Within HSE06, Mg on Al's site next to interstitial Cu in α-Al2O3 [R-3c] (charge -1, spin 1/2, about C3 symmetry, nucleus: O with 3 Al at 1.79 to 1.85 Å and 1 Mg at 2.20 Å, 1.79 Å from the atom with the most spin, mean of 3 alike) (remark: this charge is never the stable one) is found to have a net p spin on the atom (in its PAW sphere) of 0.010 electrons.
The La(Hf)–Y(Hf) complex in monoclinic HfO2 [P21/c] (charge -1, spin 1/2, about C1 symmetry, nucleus: O with 1 O at 2.13 Å, 3 Hf at 2.20 to 2.21 Å and 1 Y at 2.46 Å, 2.13 Å from the atom with the most spin) was studied in HSE06 (remark: this charge is never the stable one), where its net p spin on the atom (in its PAW sphere) equals 0.331 electrons.